DFT results

When HgCdTe2 [Cm] is calculated with r²SCAN+rVV10, the density of states effective mass for electrons is 0.034 m_0, the conduction-band effective DOS at 300 K is 1.6e+17 cm^-3, the energy separation to the next conduction band is 1.04 eV, the mh* is 0.54 m_0, the hole DOS mass mdh is 1.3 m_0 and the effective density of states at the valence band edge at 300 K is 3.7e+19 cm^-3.
When C24H26N4Ni2O16 [No. 2] is calculated with r²SCAN+rVV10, the density of states effective mass for electrons is 9.9 m_0, the conduction-band effective DOS at 300 K is 7.9e+20 cm^-3, the energy distance to the next-lowest conduction band with the same spin orientation is 0.09 eV, the hole DOS mass mdh is 19 m_0, the effective density of states at the valence band edge at 300 K is 2e+21 cm^-3 and the valence-band separation Ev1 − Ev2 within the VBM spin channel is 0.43 eV.
We ran r²SCAN on CuGaW2O8 [C2/c] and found that its density of states effective mass for electrons is 2.5 m_0, its conduction-band effective DOS at 300 K is 9.7e+19 cm^-3, its energy separation to the next conduction band is 0.26 eV, its mh* is 5.0 m_0, its hole DOS mass mdh is 7.2 m_0 and its effective density of states at the valence band edge at 300 K is 4.9e+20 cm^-3.
We ran r²SCAN+rVV10 on UIn2KCl8 [No. 10] and found that its density of states effective mass for electrons is 3.7 m_0, its conduction-band effective DOS at 300 K is 1.8e+20 cm^-3, its energy distance to the next-lowest conduction band with the same spin orientation is 0.01 eV, its exchange splitting between the conduction band minima of the two spin channels is 0.48 eV, its mh* is 5.9 m_0 and its hole DOS mass mdh is 8.3 m_0.
We ran r²SCAN+U on UCs3F7 [No. 8] and found that its density of states effective mass for electrons is 24 m_0, its conduction-band effective DOS at 300 K is 2.9e+21 cm^-3, its energy distance to the next-lowest conduction band with the same spin orientation is 0.14 eV, its exchange splitting between the conduction band minima of the two spin channels is 0.89 eV, its hole DOS mass mdh is 24 m_0 and its effective density of states at the valence band edge at 300 K is 3e+21 cm^-3.
We ran r²SCAN on BiLi6RbO6 [No. 166] and found that its density of states effective mass for electrons is 0.53 m_0, its conduction-band effective DOS at 300 K is 9.6e+18 cm^-3, its energy separation to the next conduction band is 4.55 eV, its mh* is 1.7 m_0, its hole DOS mass mdh is 4.3 m_0 and its effective density of states at the valence band edge at 300 K is 2.3e+20 cm^-3.
We ran r²SCAN on BaSr2P2O8 [No. 166] and found that its density of states effective mass for electrons is 2.2 m_0, its conduction-band effective DOS at 300 K is 8e+19 cm^-3, its energy separation to the next conduction band is 0.00 eV, its mh* is 4.5 m_0, its hole DOS mass mdh is 8.4 m_0 and its effective density of states at the valence band edge at 300 K is 6.1e+20 cm^-3.
When V2ScNaO7 [No. 5] is calculated with r²SCAN, the density of states effective mass for electrons is 5.1 m_0, the conduction-band effective DOS at 300 K is 2.9e+20 cm^-3, the energy separation to the next conduction band is 0.04 eV, the mh* is 9.4 m_0, the hole DOS mass mdh is 16 m_0 and the effective density of states at the valence band edge at 300 K is 1.5e+21 cm^-3.
When Mg4GeS6 [No. 9] is calculated with r²SCAN, the density of states effective mass for electrons is 0.35 m_0, the conduction-band effective DOS at 300 K is 5.1e+18 cm^-3, the energy separation to the next conduction band is 0.87 eV, the mh* is 1.2 m_0, the hole DOS mass mdh is 1.4 m_0 and the effective density of states at the valence band edge at 300 K is 4.1e+19 cm^-3.
When Ga2Sr2S5 [No. 61] is calculated with r²SCAN, the density of states effective mass for electrons is 0.87 m_0, the conduction-band effective DOS at 300 K is 2e+19 cm^-3, the energy separation to the next conduction band is 0.00 eV, the mh* is 1.2 m_0, the hole DOS mass mdh is 1.5 m_0 and the effective density of states at the valence band edge at 300 K is 4.8e+19 cm^-3.
We ran r²SCAN+rVV10 on C20H24N4O6 [No. 2] and found that its density of states effective mass for electrons is 11 m_0, its conduction-band effective DOS at 300 K is 8.6e+20 cm^-3, its energy separation to the next conduction band is 0.56 eV, its mh* is 13 m_0, its hole DOS mass mdh is 12 m_0 and its effective density of states at the valence band edge at 300 K is 1.1e+21 cm^-3.
When Ba4OF6 [P63mc] is calculated with r²SCAN, the density of states effective mass for electrons is 0.76 m_0, the conduction-band effective DOS at 300 K is 1.7e+19 cm^-3, the energy separation to the next conduction band is 0.86 eV, the mh* is 26 m_0, the hole DOS mass mdh is 27 m_0 and the effective density of states at the valence band edge at 300 K is 3.5e+21 cm^-3.
We ran r²SCAN+U+rVV10 on Fe2LiNaCl8 [No. 119] and found that its density of states effective mass for electrons is 18 m_0, its conduction-band effective DOS at 300 K is 1.9e+21 cm^-3, its energy distance to the next-lowest conduction band with the same spin orientation is 0.00 eV, its exchange splitting between the conduction band minima of the two spin channels is 0.09 eV, its mh* is 5.4 m_0 and its hole DOS mass mdh is 11 m_0.
When In2SiSeS2 [C2/m] is calculated with r²SCAN+rVV10, the density of states effective mass for electrons is 1.2 m_0, the conduction-band effective DOS at 300 K is 3.2e+19 cm^-3, the energy separation to the next conduction band is 0.33 eV, the mh* is 0.55 m_0, the hole DOS mass mdh is 1.8 m_0 and the effective density of states at the valence band edge at 300 K is 5.8e+19 cm^-3.
When NaIn2I3 [Immm] is calculated with r²SCAN+rVV10, the density of states effective mass for electrons is 0.65 m_0, the conduction-band effective DOS at 300 K is 1.3e+19 cm^-3, the energy separation to the next conduction band is 0.77 eV, the mh* is 0.47 m_0, the hole DOS mass mdh is 0.83 m_0 and the effective density of states at the valence band edge at 300 K is 1.9e+19 cm^-3.
When CuCsCl6 [No. 2] is calculated with r²SCAN+rVV10, the density of states effective mass for electrons is 11 m_0, the conduction-band effective DOS at 300 K is 8.8e+20 cm^-3, the energy separation to the next conduction band is 1.63 eV, the mh* is 3.8 m_0, the hole DOS mass mdh is 8.0 m_0 and the effective density of states at the valence band edge at 300 K is 5.7e+20 cm^-3.
When HgCuCsF6 [No. 74] is calculated with r²SCAN, the density of states effective mass for electrons is 7.6 m_0, the conduction-band effective DOS at 300 K is 5.3e+20 cm^-3, the energy distance to the next-lowest conduction band with the same spin orientation is 0.43 eV, the mh* is 2.6 m_0, the hole DOS mass mdh is 4.1 m_0 and the effective density of states at the valence band edge at 300 K is 2.1e+20 cm^-3.
When SrAgBr6 [P-1] is calculated with r²SCAN+rVV10, the density of states effective mass for electrons is 12 m_0, the conduction-band effective DOS at 300 K is 1e+21 cm^-3, the energy distance to the next-lowest conduction band with the same spin orientation is 1.47 eV, the mh* is 3.1 m_0, the hole DOS mass mdh is 5.2 m_0 and the effective density of states at the valence band edge at 300 K is 2.9e+20 cm^-3.
We ran r²SCAN on CaHfB2O6 [No. 148] and found that its density of states effective mass for electrons is 3.5 m_0, its conduction-band effective DOS at 300 K is 1.6e+20 cm^-3, its energy separation to the next conduction band is 0.48 eV, its mh* is 2.2 m_0, its hole DOS mass mdh is 4.8 m_0 and its effective density of states at the valence band edge at 300 K is 2.6e+20 cm^-3.
We ran r²SCAN+rVV10 on Cd3GeBr8 [No. 166] and found that its density of states effective mass for electrons is 0.33 m_0, its conduction-band effective DOS at 300 K is 4.7e+18 cm^-3, its energy separation to the next conduction band is 0.37 eV, its mh* is 2.0 m_0, its hole DOS mass mdh is 6.8 m_0 and its effective density of states at the valence band edge at 300 K is 4.5e+20 cm^-3.
We ran r²SCAN+rVV10 on Al2Mg3Se6 [No. 146] and found that its density of states effective mass for electrons is 0.26 m_0, its conduction-band effective DOS at 300 K is 3.2e+18 cm^-3, its energy separation to the next conduction band is 1.01 eV, its mh* is 1.6 m_0, its hole DOS mass mdh is 4.9 m_0 and its effective density of states at the valence band edge at 300 K is 2.7e+20 cm^-3.
We ran r²SCAN+rVV10 on ordered Hg0.5Cd0.5Br2 [No. 115] and found that its density of states effective mass for electrons is 0.32 m_0, its conduction-band effective DOS at 300 K is 4.5e+18 cm^-3, its energy separation to the next conduction band is 1.68 eV, its mh* is 1.7 m_0, its hole DOS mass mdh is 2.7 m_0 and its effective density of states at the valence band edge at 300 K is 1.1e+20 cm^-3.
When AcSbS3 [No. 11] is calculated with r²SCAN+rVV10, the density of states effective mass for electrons is 0.55 m_0, the conduction-band effective DOS at 300 K is 1e+19 cm^-3, the energy separation to the next conduction band is 0.34 eV, the mh* is 0.91 m_0, the hole DOS mass mdh is 1.9 m_0 and the effective density of states at the valence band edge at 300 K is 6.8e+19 cm^-3.
When FeNa5Cl8 [No. 65] is calculated with r²SCAN+U+rVV10, the density of states effective mass for electrons is 22 m_0, the conduction-band effective DOS at 300 K is 2.7e+21 cm^-3, the energy distance to the next-lowest conduction band with the same spin orientation is 0.00 eV, the mh* is 10 m_0, the hole DOS mass mdh is 6.5 m_0 and the effective density of states at the valence band edge at 300 K is 4.2e+20 cm^-3.